We ran r2SCAN on ScMg2In5 (space group I4/mmm) and found that its Sc 3d contribution to N(EF) in states per eV per Sc atom is 0.78, its In 5s contribution to N(EF) in states per eV per In atom is 0.10 and its In 5p contribution to N(EF) in states per eV per In atom is 0.32.
We ran r2SCAN on Mg3In4Ga2 (space group C2/c) and found that its 5s-projected electron count per In site in the occupied bands is 1.4, its barycentre of the filled part of the In 5s band referenced to the Fermi energy is -4.92 eV, its 5p-projected electron count per In site in the occupied bands is 2.2, its barycentre of the filled part of the In 5p band referenced to the Fermi energy is -3.25 eV, its 4s-projected electron count per Ga site in the occupied bands is 1.3 and its barycentre of the filled part of the Ga 4s band referenced to the Fermi energy is -5.96 eV.
We ran r2SCAN on La2Pd4AuP3 (space group P-4m2) and found that its density of states at the Fermi level is 0.49 per eV per atom.
We ran r2SCAN on TiPdAl (space group P63/mmc) and found that its relative change in magnetic moment per unit volumetric strain, (dM/M)/(dV/V) is 3.78 and its B is 139 GPa.
We ran r2SCAN on VFeRhGa (space group F-43m) and found that its 3d-projected electron count per V site in the occupied bands is 3.8, its barycentre of the filled part of the V 3d band referenced to the Fermi energy is -2.37 eV, its 3d-projected electron count per Fe site in the occupied bands is 6.8, its barycentre of the filled part of the Fe 3d band referenced to the Fermi energy is -2.26 eV, its 4d-projected electron count per Rh site in the occupied bands is 8.3 and its barycentre of the filled part of the Rh 4d band referenced to the Fermi energy is -3.51 eV.
We ran r²SCAN+rVV10 on Mn2PtS6 (space group C2/m) and found that its m* of holes at 5° from the c-axis is 0.92 mₑ, its effective mass of holes in the b direction is 2.1 mₑ and its hole eff. mass (5° from bc-plane normal) is 4.4 mₑ.
When Ti2VPtN (space group P4/mmm) is calculated with r2SCAN, the relative change in magnetic moment per unit volumetric strain, (dM/M)/(dV/V) is 1.38 and the B is 217 GPa.
We ran r²SCAN+rVV10 on FeVSe2 (space group P21/c) and found that its total magnetic moment per atom is 0.00 μ_B/atom.
When PbSe3 (space group P21/m) is calculated with r²SCAN + spin-orbit coupling, the SOC-induced valence-band spin splitting is 0.00 meV, the spin-splitting coefficient αVB is 0.00 eV Å, the spin splitting ΔCB is 0.00 meV and the conduction-band spin-splitting coefficient α is 0.00 eV Å.
When K4ZnU3N8 (space group R-3m) is calculated with r2SCAN, the main component Vzz of the EFG tensor at Zn is 3.69 ×10²¹ V/m², the zinc electric field gradient (EFG) asymmetry parameter is 0.00, the Zn NQCC (absolute value) is 10.9 MHz, the highest ν_NQR(Zn) is 3.27 MHz, the main component Vzz of the EFG tensor at U is 74.8 ×10²¹ V/m² and the uranium electric field gradient (EFG) asymmetry parameter is 0.82.
When Sr2Au2Bi (space group Immm) is calculated with r²SCAN+rVV10, the E_form is -0.81 eV per atom.
When Cu2GeSe3 (space group Cc) is calculated with r2SCAN, the bulk modulus B is 68 GPa.
When In5Te (space group Cmmm) is calculated with r2SCAN, the ε′(633 nm) is -22 and the ε″(633 nm) is 22.
We ran r2SCAN on Ba4GaIr2O10 (space group Cmc21) and found that its electron density-of-states effective mass is 10 mₑ, its effective DOS Nc (T = 300 K) is 8.1e+20 cm⁻³, its energy offset of the next same-spin conduction band is 0.00 eV, its mh* is 3.5 mₑ, its hole density-of-states effective mass is 3.3 mₑ and its 300 K effective density of valence-band states NV is 1.5e+20 cm⁻³.
We ran HSE06 on CaLa2PdPt2Sn3 (space group Amm2) and found that its theoretical E_gap is 0.00 eV.
We ran r2SCAN on Ta4Ga2N (space group Pbam) (remark: metallic, and in good metals electrons carry most of the heat) and found that its ratio of bulk modulus to shear modulus is 1.88, its longitudinal speed of sound is 5.19 km/s, its transverse sound velocity is 2.89 km/s, its vm is 3.22 km/s, its θ_Debye is 385 K and its amorphous limit of the lattice thermal conductivity is 0.99 W/(m K).
When YPtIn4 (space group Cmcm) is calculated with r2SCAN, the CIE 1976 lightness is 83, the color coordinate a* is -1, the CIELAB b* is 1 and the C*ab is 2.
We ran r2SCAN on Li2O (space group P42/mnm) and found that its effective mass of conduction electrons within the a–b plane is 0.51 mₑ and its electron mass parallel to the c-axis is 0.94 mₑ.
When Ni4CuSn (space group C2/m) is calculated with r2SCAN, the V/N is 12.0 Å^3/atom.
We ran r²SCAN + spin-orbit coupling on Ba2B4Se13 (space group P21/c) and found that its SOC-induced valence-band spin splitting is 0.00 meV, its spin-splitting coefficient αVB is 0.00 eV Å, its spin splitting ΔCB is 0.00 meV and its conduction-band spin-splitting coefficient α is 0.00 eV Å.
When TaRh3Zn2 (space group P4/mmm) is calculated with r2SCAN, the ε′(633 nm) is 3.1 and the ε″(633 nm) is 18.
We ran r2SCAN on TiNiZn2 (space group I4/mmm) and found that its 3d-projected electron count per Ti site in the occupied bands is 3.2, its barycentre of the filled part of the Ti 3d band referenced to the Fermi energy is -1.90 eV, its 3d-projected electron count per Ni site in the occupied bands is 8.9, its barycentre of the filled part of the Ni 3d band referenced to the Fermi energy is -2.22 eV, its 3d-projected electron count per Zn site in the occupied bands is 10 and its barycentre of the filled part of the Zn 3d band referenced to the Fermi energy is -7.52 eV.
We ran r²SCAN+rVV10 on Ga2SnBi2 (space group I4/mmm) and found that its stiffness matrix element C11 is 68.6 GPa, its stiffness matrix element C12 is 49.3 GPa, its stiffness matrix element C13 is 45.1 GPa, its stiffness matrix element C33 is 77.6 GPa, its stiffness matrix element C44 is 9.2 GPa and its stiffness matrix element C66 is 22.1 GPa.
When LuThPt2 (space group Amm2) is calculated with r2SCAN, the imaginary part of the interband dielectric function at 3 eV is 14 and the imaginary part of the interband dielectric function at 5 eV is 9.5.
We ran r2SCAN on ZrNiRuZn (space group Pmmm) and found that its theoretical E_gap is 0.00 eV.
When YCrSi2 (space group Cmcm) is calculated with r²SCAN + spin-orbit coupling, the magnetocrystalline anisotropy energy per unit volume is 0.095 MJ/m³ and the magnetic anisotropy energy (MAE) is 0.042 meV per magnetic atom.
When Zr5Au3S (space group P63/mcm) is calculated with r2SCAN, the mean atoms-in-molecules (AIM) basin volume for Zr is 15.0 Å^3, the mean atoms-in-molecules (AIM) basin volume for Au is 27.5 Å^3 and the mean atoms-in-molecules (AIM) basin volume for S is 18.4 Å^3.
We ran r2SCAN on the 155Gd nuclear gamma resonance (NGR) spectrum of KGdFeO3 (space group Cmcm) and found that its Gd Mössbauer isomer shift with respect to a source in SmPd3 is 0.50 mm/s, its nuclear quadrupole coupling constant of gadolinium is 9.88 mm/s, its main component Vzz of the EFG tensor at Gd is 22.5 ×10²¹ V/m² and its gadolinium electric field gradient (EFG) asymmetry parameter is 0.22.
We ran r²SCAN+rVV10 on 2H-tungsten(IV) telluride (space group P63/mmc) and found that its average net Bader charge per W atom is 0.73 e and its average net Bader charge per Te atom is -0.36 e.
We ran r2SCAN on Na2ZrSeS2 (space group C2/m) and found that its average net Bader charge per Na atom is 0.86 e, its average net Bader charge per Zr atom is 2.20 e, its average net Bader charge per Se atom is -1.30 e and its average net Bader charge per S atom is -1.31 e.
When Mg(ClO3)2·6H2O (space group P21/c) is calculated with r²SCAN+rVV10, the Cl NQCC (absolute value) is 57.1 MHz and the highest ν_NQR(Cl) is 28.6 MHz.
When Ti2VB6 (space group P6/mmm) is calculated with r2SCAN, the main component Vzz of the EFG tensor at Ti is 1.40 ×10²¹ V/m², the titanium electric field gradient (EFG) asymmetry parameter is 0.00, the Ti NQCC (absolute value) is 8.35 MHz, the highest ν_NQR(Ti) is 1.79 MHz, the main component Vzz of the EFG tensor at V is 2.75 ×10²¹ V/m² and the vanadium electric field gradient (EFG) asymmetry parameter is 0.00.